DFT results

compound  method  remark  ΔE of dissociation at 0 K [eV]
gas-phase dissociation SiPhF2⁺ → SiF2 + Ph⁺  ωB97M-V//ωB97X-D3(BJ)  not checked against measurements  3.14